hydroxylated monoclinic HfO2(-111) slab with a terminal OH density of 2.3 nm⁻² and a bridging OH density of 2.3 nm⁻², reaction MoCl5 → MoCl4* + Cl*, 1.31 nm² surface unit cell | ωB97M-V//r2SCAN+rVV10 (remark: r2SCAN+rVV10 missed its lab check on barriers; a higher saddle may lie on the way; an unconfirmed saddle; includes a rearrangement of the surface; other bonds change too; the saddle covers only part of the step; the saddle may be that of another motion) | barrier height measured from the adsorbed state 0.22 eV
pristine (100) surface of TiN, reaction C2H6ClSi* → CH3* + CH3ClSi* at a full inhibitor layer of dichlorodimethylsilane (bound by SiMe2Cl2 → SiC2H6Cl* + Cl*; 1.7 per nm²), 1.78 nm² surface unit cell | RPBE//r2SCAN+rVV10 (remark: r2SCAN+rVV10 missed its lab check on layers' densities and losses) | kinetic barrier 2.02 eV